First-principles data

According to r²SCAN, Ru substituting for Cu at the coincidence interface of Al-terminated θ-CuAl2(001) with Ta-terminated WC-type TaN(0001) (one solute atom per 1.08 nm², matched at 3:15 surface cells, rotated by 15°, TaN strained by 0.1% and -3.7%) (remark: not checked against measurements; an idealized interface, with no sites tried inside the TaN; the host has moments that may be an artifact; the conductor would break within itself first; the fracture surfaces are metastable) has a fracture-surface segregation energy of a substitutional solute relative to bulk CuAl2, solute on the CuAl2 side (negative if bound) of -0.86 eV.